With PBEsol, we obtain for the (100) face of Sr2MnTeO6 [I4/m] (5.6 Å film) (remark: not the ground state) an electron affinity χ of 4.02 eV.
With HSE06, we obtain for the (010) face of BaS3 [Aea2] (8.6 Å film) a surface energy per unit area of 0.22 J/m².
With r2SCAN, we obtain for HgZn3Te4 [Cm] an atomic volume of 30.2 Å³/atom.
Calculations on Mg5Ga4Al4 [I4/m] with PBEsol yield a formation energy from the elements of -0.09 eV atom⁻¹.
With HSE06, we obtain for Ca2LaTaO6 [C2/m] a calculated energy gap of 4.96 eV.
Calculations on the (11-20) surface of LaTlSeTe [R3m] (8.9 Å film) with PBEsol yield an electron affinity χ of 2.91 eV.
Calculations on Ga2AlBN4 [P-42m] with r2SCAN yield a calculated widest band gap in the vicinity of the Fermi level of 3.408 eV and a calculated E_gap (HOMO-LUMO) of 3.408 eV.
Calculations on the (100) face of Sr3Al2SnGe [Imm2] (10.8 Å film) with PBEsol yield an average DOS within approximately ±0.2 eV of the Fermi level of 0.705 states/eV per atom.
Calculations on the point defect V_Ni^0 in Ni3Zn4 [P6_3/m] (28-atom cell, Ni-rich) with WC (remark: doubtful: it includes the strain energy of another functional's geometry) yield a defect formation energy of 1.53 eV.
With HISS, we obtain for the (100) face of CdZnSSe [Pmn2_1] (6.1 Å film) (remark: doubtful: it includes the strain energy of another functional's geometry) a surface energy per unit area of 0.41 J/m².
Calculations on Hf2IrGa3 [R-3m] with optPBE-vdW yield an average DOS within approximately ±0.4 eV of the Fermi level of 0.612 states/eV per atom.
With MACE-MPA-0 (machine-learned potential), we obtain for Lu5ScZn5Si [Cmm2] a bulk elastic modulus of 67 GPa.
With r2SCAN+rVV10, we obtain for the (11-20) face of YScCSe [R3m] (7.1 Å film) a calculated energy gap of 1.24 eV.
Calculations on the point defect Ag_Pd (site 4 of 4) in Fe2Pd9Bi [P4/mmm] (1 in 18) with SevenNet-l3i5 (machine-learned potential) yield a substitution energy E_sub of 0.29 eV.
Calculations on CoPt9Cu2 [P4/mmm] with PBEsol+DMFT yield a long-time d-shell moment in the paramagnet (maximum over sites) of 1.808 μ_B and a max. instantaneous d moment of 2.026 μ_B.
Calculations on SrCaIrPtSn4 [Amm2] with PBEsol yield a formation energy from the elements of -0.69 eV atom⁻¹.
With HSE06, we obtain for the (010) face of Cd2Hg2ZnS5 [Cm] (6.1 Å film) a surface energy per unit area of 0.35 J/m².
With optB88-vdW, we obtain for Au substituting for Si in SiO2 [P6322] (1 in 12) a M_tot per cell of 3 μ_B and a largest on-site spin moment of 1.056 μ_B.
Calculations on the (110) face of CaSn2S3 [I4/mmm] (5.7 Å film) with optB88-vdW yield a VBM depth below vacuum of 4.46 eV.
Calculations on the (100) face of Ni8SnAs2 [P-1] (4.1 Å film) with HSE06 yield a work function Φ of 4.64 eV.
Calculations on Rb2NaRhCl6 [P-3m1] with r2SCAN yield a hole effective mass (harmonic mean over directions) of 3.550 mₑ.
Calculations on Cr2Co2NiPt3 [Fmmm] with r2SCAN (remark: doubtful: the cell isn't fully relaxed) yield an E_mix (ref. CrCoPt2 and CrCoNi2, both P4/mmm) of 17.64 meV per atom, a ν (Hill average) of 0.295, a v_L (polycrystal) of 3.523 km/s, an aggregate shear-wave velocity V_S of 1.900 km/s and a θ_D^el of 266.1 K.
With rVV10, we obtain for the point defect v_Hf^0 (site 3 of 4) in Hf4VS9Te [P3m1] (45-atom cell) a mean outward NN displacement Δr around the defect of -0.252 Å and a largest atomic shift in the host crystal of 0.896 Å.
With r2SCAN, we obtain for the (11-20) face of PtSbSe [P3m1] (3.9 Å film) a mean nearest-neighbor separation of 2.517 Å, a height difference between the highest and lowest nuclei in the film of 2.252 Å and a min. internuclear distance of 2.489 Å.
With PBEsol, we obtain for MgLa2Y [P4mm] a lowest zone-center optical phonon frequency (negative if imaginary) of 66.37 1/cm.
With SCAN+rVV10, we obtain for the point defect V_Mg^0 in MgSc4Cu5 [P4/mmm] (40-atom cell) an average DOS within approximately ±0.4 eV of the Fermi level of 0.667 states/eV per atom.
With r2SCAN+SOC, we obtain for the point defect Ag_Cu (site 3 of 5) in Pt7Cu5 [P4mm] (20% Ag) an average DOS within approximately ±0.4 eV of the Fermi level of 0.882 states/eV per atom.
Calculations on the (110) face of Pt8Sb [I4/mmm] (11.9 Å film) with r2SCAN+SOC yield a work function Φ of 5.53 eV.
Calculations on the (10-10) face of Ca3PdGa3Ge2 [P-62m] (17.9 Å film) with HSE06 (remark: doubtful: it includes the strain energy of another functional's geometry) yield a surface energy per unit area of 0.99 J/m².
With r2SCAN+SOC, we obtain for the point defect Cl_Te in Y2TeSe [P4mm] (1 in 8) (remark: doubtful: it includes the strain energy of another functional's geometry) a substitution energy E_sub of -0.05 eV.
With r2SCAN, we obtain for the point defect Cu_Al^0 (site 1 of 3) in La2Ir3CuAl4 [C222] (30-atom cell) a mean outward NN displacement Δr around the defect of 0.035 Å and a largest atomic shift in the host crystal of 0.038 Å.
Calculations on PtCu6 [R-3m] with HSE06 yield a calculated energy gap of 0.00 eV.